Simulation summary

HSE06 predicts that monoclinic Ni<sub>4</sub>BP (C2/c, No. 15) has a calculated bandgap energy of 0.00 eV.
r²SCAN gives tetragonal LaNi<sub>2</sub>GeAs (P4/nmm, No. 129) a heat of formation of -0.85 eV/atom.
r2SCAN shifted to the HSE06 gap + SOC gives Pb4MgSe5 (R-3m) a calculated onset–gap separation (E<sub>onset</sub> − E<sub>gap</sub>) of 0.43 eV, a threshold energy for direct absorption of 10 per micrometer of 1.45 eV, an α<sub>direct</sub> at λ = 589 nm of 36 per μm and an ideal solar cell efficiency η (thickness L = 0.5 μm, direct absorption) of 2.2 %.
r2SCAN+rVV10 shifted to the HSE06 gap predicts that RbK5I6 (C2/m) has a threshold energy for direct absorption of 1 per micrometer of 5.02 eV, a calculated onset–gap separation (E<sub>onset</sub> − E<sub>gap</sub>) of 0.02 eV, a threshold energy for direct absorption of 10 per micrometer of 5.83 eV, an α<sub>direct</sub> at λ = 589 nm of 0.00 per μm and an ideal solar cell efficiency η (thickness L = 0.5 μm, direct absorption) of 0.0 %.
r²SCAN gives gamma-brass Au<sub>5</sub>Zn<sub>8</sub> a DOS at E<sub>F</sub> of 0.12 per eV per atom.
r2SCAN+rVV10 gives monoclinic Rb<sub>2</sub>CdP<sub>2</sub>Se<sub>6</sub> (P2<sub>1</sub>/c, No. 14) a heat of formation of -0.74 eV/atom.
r2SCAN+rVV10 gives monoclinic GeOSe (C2, No. 5) an electron m* at 6° relative to the c axis of 0.30 m_e, an effective mass of conduction electrons along a direction inclined 6° to the reciprocal lattice vector a* of 0.74 m_e and an effective electron mass in the b direction of 1.2 m_e.
r²SCAN predicts that Co6Zn2CN (P4/mmm) has an unscreened Drude plasma frequency ħω_p of 3.38 eV, a minimum principal-axis bare plasma energy ħω_p,min of 3.17 eV, a lowest-energy plasmon of 16.25 eV, a localised surface plasmon Q factor (−ε<sub>1</sub>/ε<sub>2</sub>) for 633 nm light of 0.10, a solar absorptance α<sub>s</sub> (opaque) of 47 % and a luminous transmittance of a 10 nm thick film of 28 %.